DFT results

Task: estimate the r²SCAN+rVV10 result for C<sub>6</sub>H<sub>6</sub>I<sub>2</sub>N<sub>2</sub>O in P-1.
Answer: m<sub>e</sub>* (DOS) 6.3 m₀, effective density of states in the conduction band at 300 K 3.9e+20 cm⁻³, energy offset of the second conduction band from the first 0.12 eV, hole effective mass 4.8 m₀, DOS effective mass m*<sub>DOS</sub> (holes) 9.6 m₀ and effective density of states at the valence band edge at 300 K 7.5e+20 cm⁻³

Q: What does r2SCAN meta-GGA give for the Sc-Ni-Rh-Ga compound Sc<sub>3</sub>NiRh<sub>2</sub>Ga<sub>3</sub> in P-62m?
A: The plasma frequency is 3.60 eV, the RMS Fermi velocity is 3.96 ×10⁵ m/s, the resistivity–mean free path product (ρλ) is 16.9 ×10⁻¹⁶ Ω m², the minimum plasma energy ħω_p is 3.13 eV, the plasma frequency along the direction where it is highest is 4.38 eV and the resistivity–mean free path product along the best axis is 13.2 ×10⁻¹⁶ Ω m².

Task: estimate the r²SCAN+rVV10 result for Pm<sub>2</sub>TeS<sub>2</sub> in P-3m1.
Answer: ⟨q<sub>Bader</sub>⟩(Pm) 1.91 e, ⟨q<sub>Bader</sub>⟩(Te) -1.26 e and ⟨q<sub>Bader</sub>⟩(S) -1.28 e

Task: estimate the r²SCAN+U result for the barium chromium uranium oxide Ba<sub>2</sub>CrUO<sub>6</sub> in Fm-3m.
Answer: maximum sphere-projected spin moment 2.44 Bohr magnetons